At the LAK on r2SCAN geometries level, an O atom (bonded to 1 In and 3 Zn; 3.44 Å from the defect) at an O vacancy (charge +2; the missing O was bonded to 3 In and 1 Zn; nearest metals In at 2.2 Å, Zn at 2.4 Å, In at 2.4 Å, In at 2.5 Å and Zn at 2.8 Å) in amorphous oxide with a metal composition of In:Ga:Zn = 2:1:3 (remark: such values missed their lab check; a learned potential made the glass) shows a NQCC C_Q for ¹⁷O of 2.05 MHz.
At the r2SCAN on r2SCAN+rVV10 geometries level, a surface O atom (bonded to Cu, and to C and Ga of the adsorbate; 0.8 Å above the adsorbate-free surface's top heavy atom) beside reacted GaEt3 (split into C4H10Ga (on O) and C2H5CuO (with CuO from the slab, with no bond to the surface)) on bare Cu2O(111) (coverage 0.81 per nm²) (remark: another termination may be more stable; the surface is metastable, as it has a lower form; includes a rearrangement of the slab; other products may be lower) shows a Bader effective charge of oxygen in the ground state of -1.20 e and a Q_Bader of O (final state, incl. core-hole charge) of -0.74 e.
According to r2SCAN+rVV10, the etch step (*O)3Si(OH) + H2O(g) → (*O)2Si(OH)2 + *OH (H2O breaking the Si-O back bond) on α-quartz SiO2(10-10) with 7.6 vicinal silanols per 100 Å² (1.31 nm² cell) has a vibrational zero-point correction to ΔE‡ with respect to the pre-reaction adsorption complex of -0.10 eV, a zero-point vibrational energy (ZPVE) contribution to the transition state energy relative to isolated reactants of 0.01 eV, a ZPE correction to E_ads (before reaction) of 0.11 eV and a ZPE correction to the reaction energy (separated reactants → product) of 0.08 eV.
According to r2SCAN ΔSCF on r2SCAN+rVV10 geometries, an O atom (bonded to N of the surface) of reacted O2 (split into O (on N) and O (on Si)) on a-Si2N2O terminated by NH2 (1.7 nm⁻²), OH (3.4 nm⁻²) and NH (3.4 nm⁻²) (coverage 0.85 per nm²) (remark: not checked against measurements; one small patch, and a learned potential made the glass; the surface is metastable, as it has a lower form; other products may be lower) has an initial-state term of ΔEB(O 1s) relative to O attached to 2 H in H2O gas of 2.41 eV.
According to r2SCAN+rVV10, CF2 on an otherwise clean Ni(100) surface (coverage 1.04 per nm², intact) (remark: at best metastable, as a reacted form is lower in r2SCAN+rVV10) has a length of the shortest adsorbate-to-surface C-Ni bond of 1.89 Å and a largest C-F bond length change upon adsorption of 0.047 Å.
At the transition-state theory with Eckart tunneling on ωB97M-V//ωB97X-D3(BJ) level, the gas-phase abstraction Ru(MeCp)2 + CH3 → Ru(cyclo[C(CH2)CHCHCHCH])(MeCp) + CH4 (remark: not checked against measurements) shows a log10 of the per-collision reaction probability at 100 °C in the high-pressure limit of -8.7, a log10 of the per-collision reaction probability at 200 °C in the high-pressure limit of -7.9, a log10 of the per-collision reaction probability at 300 °C in the high-pressure limit of -7.2 and a log10 of the per-collision reaction probability at 400 °C in the high-pressure limit of -6.7.
According to HSE06 on r2SCAN+rVV10 geometries, wurtzite Al0.67Sc0.33N co-doped with Zn on 2.08% of cation sites and O on 2.08% of anion sites (stress-free, one quasi-random Al31Sc16ZnN47O cell, uniform polarization reversal through the layered hexagonal structure) has a theoretical energy band gap (at the transition state) of 2.90 eV.
At the binary-encounter-Bethe (BEB) theory on G0W0 levels//ωB97X-D3(BJ) level, gaseous HfI(NMe2)3 (name: tris(dimethylamido)iodohafnium) (remark: not checked against measurements) shows a k_ion (Maxwellian electrons, kBT = 2 eV) of 1.7e-15 m³/s, a k_ion (Maxwellian electrons, kBT = 3 eV) of 1.1e-14 m³/s, a k_ion (Maxwellian electrons, kBT = 5 eV) of 6.2e-14 m³/s and a k_ion (Maxwellian electrons, kBT = 10 eV) of 2.8e-13 m³/s.
According to PBEsol ΔSCF on HSE06 geometries, an O atom (bonded to 2 Ga at 1.90 to 1.94 Å, 1 In at 2.17 Å and 1 Zn at 2.28 Å; 2.9 Å from the defect's centre; 1.7 Å into the amorphous InGaZnO4 from the interface) at an O vacancy with added N (charge -1; 2.2 Å into the amorphous InGaZnO4 from the interface) in a stack of amorphous SiO2 on amorphous InGaZnO4 (model 2) (remark: atoms' shifts narrowly missed their lab check; one small model of the interface; includes a wider rearrangement of the stack) has a ΔEB(O 1s) referenced to the average line position inside the a-InGaZnO4 layer without the defect of -0.16 eV, an O 1s binding energy shift due to initial-state effects, relative to the line averaged over the interior of the amorphous InGaZnO4 before the defect is introduced of -0.24 eV and an O 1s binding energy shift arising from final-state effects, relative to the average line inside the amorphous InGaZnO4 in the absence of the defect of 0.08 eV.
According to rev-vdW-DF2 with spin-orbit coupling, a 6-layer stack of BN in Ab Bc Ca Bc Ca Bc stacking (sites lettered from the bottom, anions in capitals) (remark: not checked against measurements) has a layer 5 character of the conduction-band minimum (bottom layer = 1) of 12 % and a layer 6 character of the conduction-band minimum (bottom layer = 1) of 1 %.
According to r2SCAN with HSE06 band edges, Li on B's site in cubic BAs (space group F-43m) (remark: a further charge may be stable) has a highest stable defect charge state of 0.00 e and a lowest value of q among the stable charge states of -2 e.
At the harmonic transition-state theory on optB88-vdW//rev-vdW-DF2 level, H atom transfer from adsorbed AlHCl2 to the Al-terminated Ni2Al3(10-11) surface, leaving AlCl2* (remark: the same calculation in rev-vdW-DF2 missed its lab check on barriers) shows a lg(k_fwd/s⁻¹) at 200 °C of 7.8, a lg(k_fwd/s⁻¹) at 300 °C of 8.8, a lg(k_fwd/s⁻¹) at 400 °C of 9.4, a log10 of the reverse rate constant in s⁻¹ at 300 °C, per site at unit coverages of 10.1 and a log10 γ at 300 °C, γ = reaction probability per gas-surface collision of 0.0.
According to r2SCAN ΔSCF on HSE06 geometries, an O atom (bonded to 3 Hf at 2.03 to 2.24 Å; 2.5 Å from the defect's centre; 3.3 Å into the amorphous HfO2 from the interface) at an O vacancy (charge 0; 1.9 Å into the amorphous HfO2 from the interface) in a stack of amorphous HfO2 on an amorphous InGaZnO4 substrate (remark: atoms' shifts narrowly missed their lab check; one small model of the interface; includes a wider rearrangement of the stack; atoms move off their sites; the carrier is trapped on other atoms nearby) has an O 1s BE shift vs. the same atom without the defect of 0.39 eV.
At the DD-PBE0 on HSE06 geometries level, a nearest-neighbor Cl(O)–Nb(Zr) pair in baddeleyite (O2Zr) (charge +1, spin 1/2, on the O site with 3 Zr at a mean 2.09 Å, about C1 symmetry, nucleus: Cl with 1 Nb at 2.37 Å, 2 Zr at 2.45 to 2.62 Å and 3 O at 2.63 to 2.70 Å, part of the defect, 2.37 Å from the atom with the most spin) (remark: the sign means little, as η is near 1) shows a CQ(³⁵Cl) of -13.0 MHz.
At the RPBE//r2SCAN+rVV10 level, the etch step HCl(g) → Cl (on 1 Pt) + H (on 1 O) (HCl splitting its H-Cl bond, starting over Pt and O) on O(2×2)/Pt(111), ¼ ML in fcc sites (1.07 nm² cell) (remark: not checked against measurements; its electronic state is in doubt) shows an activation energy Ea, referenced to the adsorbed state of 0.16 eV, a transition-state energy relative to the separated reactants of 0.34 eV, an activation barrier in the reverse direction of 0.66 eV and an overall activation energy, taken as the largest climb from any state to a later one of 0.34 eV.
According to r2SCAN+rVV10, C diffusion along the coincidence interface of Cu(111) with two sheets of 2H-MoS2 (matched at 19:12 surface cells, rotated by 6.6°, MoS2 strained by -0.2% and -0.2%) (remark: the same calculation in r2SCAN missed its lab check; an idealized interface) has an energy of substitutional C above the most favourable C configuration there of 0.43 eV and an excess energy of C on an interstitial site over the most favorable C configuration there of 0.00 eV.
According to rev-vdW-DF2, F on S's site in free-standing monolayer MoS2 (2H) under 2% biaxial compression (remark: such values missed their lab check) has a (+1/0) charge transition level above the VBM of 0.97 eV, a (+1/0) charge transition level below the CBM of 0.84 eV, a Fermi-level position of the +1/0 charge-state transition, with the vacuum level as zero of -5.10 eV, a (0/-1) charge transition level above the VBM of 1.75 eV, a (0/-1) charge transition level below the CBM of 0.06 eV and a Fermi-level position of the 0/-1 charge-state transition, with the vacuum level as zero of -4.32 eV.
According to r2SCAN with HSE06 band edges, an Ag(i) center in yttrium aluminum garnet (Al5O12Y3) (remark: a lower state may be missing) has a zero-phonon energy for electron capture at a centre of charge +2 of 4.67 eV, a reorganization energy for electron capture by the q = +2 defect of 1.04 eV, a ⟨ħω⟩ (e⁻ capture, initial q = +2) of 66 meV, a Huang–Rhys factor S (lower bound, electron capture, q = +2) of 15.9, a classical NMP barrier (e⁻ capture, initial charge state +2) of 3.15 eV and an emission linewidth at room temperature for electron capture by the +2 charge state of 0.67 eV.
According to LAK on r2SCAN geometries, an H atom (of a hydroxyl; nearest O at 0.963 and 2.44 Å; its O has Ga at 1.91 Å (which has 3 O), Ga at 2.00 Å (5 O)) at interstitial H (charge -1; as a hydroxyl; nearest metals Ga at 2.5 Å, Ga at 2.6 Å, Ga at 3.1 Å, Ga at 3.1 Å and Ga at 3.2 Å) in Ga2O3 (amorphous) (remark: such values missed their lab check, which had only other elements; a learned potential made the glass; metals trap two of the electrons; includes a lasting rearrangement of the glass) has a ²H quadrupole coupling C_Q (eQV_zz/h) of 0.307 MHz and a quadrupolar asymmetry of 0.04.
According to r2SCAN on r2SCAN+rVV10 geometries, one Cl2 molecule in carbon-doped oxide (SiCOH) with one CH3 per Si (amorphous Si22C22O33H66 model) (at one cell's bottleneck, centred 1.19 Å from the nearest atom of the undisturbed glass, closest contact Cl to H 2.64 Å) (remark: not checked against measurements; the glass is a bond-switching model; for the intact gas, which may also react with the glass; what the saddle joins is unconfirmed; the barrier is only a lower bound for its path; one of the path's saddles is unconfirmed, so the barrier may be too low; a lower path may be missing) has a percolation barrier for permeation through the glass, measured from the free gas of 0.70 eV and an activation energy for diffusion, from the most stable site to the top of the easiest path through the glass of 0.80 eV.
According to r2SCAN+rVV10, a substrate-free HfO2 film with a thickness of 6 cation layers, cut parallel to the (001) plane of the polar Pca21 crystal (polar axis c, 1×2 cell, with 2 × (OH⁻ added on the positive face and H⁺ added on the negative face), doped with 2 N for O and 1 O vacancy per 52 Å² cell, dopants in the outermost cation layer at the polarization's positive face) (remark: not checked against measurements; includes a lasting rearrangement of the host; sensitive to the arrangement of H; the k-mesh can miss a band edge) has an ionization energy I at the face with positive polarization charge of 6.82 eV, an ionization energy (IE) at the face with negative polarization charge of 5.58 eV, an electron affinity (positive polarization face) of 2.89 eV, an Eea (negatively polarised face) of 1.65 eV and a theoretical energy band gap (counting any surface states) of 3.93 eV.
At the ωB97M-V/SMD//B3LYP-D4 level, the aqueous cleavage of the Si-Si bond of SiH-Si at a corner of a ten-atom silicon cage capped with H, as on a (111) face (a cluster model of silicon), by HF2⁻ with NH4⁺ (3 further explicit waters, etchant at 1 mol/L, its parts already together, associative path) (remark: this method missed its lab check; the change with temperature is unreliable; rough, as its top isn't a saddle) shows an activation free energy at 80 °C (largest rise from the reactants or any earlier minimum) of 124.9 kJ mol⁻¹ and a decadic logarithm of the Eyring–Polanyi rate per bond in s⁻¹ at 80 °C with the pre-formed etchant complex at 1 mol dm⁻³ of -5.6.
At the r²SCAN level, an isolated [2-1-10] wire in vacuum, 0.47 nm in diameter, of NTa2 (space group P-3m1) (4 atoms per repeat, as Ta2N2) (remark: magnetic here, unlike the bulk, perhaps spuriously) shows a theoretical band gap energy Eg of 0.21 eV. Experiment gives undoped NTa2 (hexagonal, P63/mmc) a band gap of 0 eV (metallic, no gap).
According to rev-vdW-DF2 with HSE06 band edges, a Co(i) center in Al3InP4 (space group P-43m) (an ordered alloy, with the pure elements as reservoirs) (remark: a lower state may be missing; not checked against measurements) has a formation energy ΔEf with the Fermi level at the center of the bandgap of 1.90 eV and a favoured charge state with the Fermi energy at the middle of the band gap of 0.00 e.
According to LAK + Landauer transport, the (211) twin boundary in θ-CuAl2 with Ag at the Cu site (1.36 solute atoms per nm²) (remark: the same calculation in r2SCAN missed its lab check on pure metals' clean boundaries; may include another fault beside the boundary; may not be converged) has a solute contribution to the specific grain boundary resistance of -0.005 fΩ m², a RA product of 0.943 fΩ m², a R̄ of 46.8 % and a conductance per area from the Landauer formula of 0.4963 ×10¹⁵ S/m².
At the TASK on r2SCAN geometries level, orthorhombic Pmc2₁ MgZnO2 with Al at 2.6×10²¹ cm⁻³ on 12.5% of Zn sites (ordered alloy, periodic array of neutral dopants, at the undoped r2SCAN lattice, no spin-orbit coupling) (remark: not checked against measurements) shows a height of the Fermi level above the conduction band bottom of 1.474 eV.
According to HSE06 (relaxed in HSE06), the F_O defect in amorphous InGaZnO4 (at an O site originally bonded to Ga at 1.93 Å, Zn at 1.95 Å, Ga at 1.97 Å) (remark: a learned potential made the glass; not checked against measurements; one site in one model) has a Fermi level, counted upwards from the conduction band minimum, at which the ion takes two electrons and parts into a neutral O vacancy and a distant ion (charge +1) of 0.82 eV.
According to r2SCAN+rVV10, acetylacetone (enol) adsorbed on Si(111), with one OH on each top Si atom (coverage 0.87 per nm², intact) (remark: an idealized termination) has a net QTAIM charge of the adsorbate of 0.04 e and an adsorbate-induced shift of the vacuum level of -0.49 eV.
At the r²SCAN level, He at a vacancy trap on the N sublattice of NTi2 (space group P4_2/mnm) (He next to 4 Ti) (remark: rough, from a coarse k-mesh) shows a defect relaxation volume of 3.4 Å3.
At the HSE06 level, an O vacancy with added Cl near the interface of Al2O3 on As-terminated In0.5Ga0.5As(001) (1.0 Å into the amorphous Al2O3 from interface 1, the upper As-terminated (001) face of In0.5Ga0.5As against Al2O3) (remark: one site in one model; includes a wider rearrangement of the stack; not checked against measurements) shows a dissociation energy for release of a free Cl atom, defect charge q = 0 in both initial and final states of 1.58 eV, an Eb vs. free Cl atom (EF = EV of In0.5Ga0.5As, positive when bound) of 2.46 eV, an energy released on binding a free Cl atom with the Fermi level in the middle of the In0.5Ga0.5As band gap of 2.20 eV and an Eb vs. free Cl atom (EF = Ec of In0.5Ga0.5As, > 0 if bound) of 1.94 eV.
According to HSE06 on r2SCAN geometries, an O atom (bonded to 1 Ga and 2 Zn; to 2 Ga and 1 Zn without the defect; 3.75 Å from the defect) at an O vacancy (charge +2; the missing O was bonded to 2 Ga and 1 Zn; nearest metals Ga at 2.1 Å, Ga at 2.5 Å, Zn at 2.6 Å, Ga at 2.9 Å and Ga at 3.3 Å) in amorphous Ga-Zn oxide (Ga:Zn = 5:1) (remark: such values missed their lab check; a learned potential made the glass; includes a lasting rearrangement of the glass; the sign means little, as η is near 1) has a NQCC C_Q for ¹⁷O of 4.67 MHz.
According to r²SCAN, a Sb(La) center in hexagonal La2O3 (net spin 0 μB at charge +2 and 1 μB at charge +1, in a metastable form at charge +1) (remark: one charge is never the lowest (negative U); the host also self-traps holes; such energies were too low in their lab check) has a vertical PL energy, valence band hole captured by the defect at q = +1 of 0.29 eV.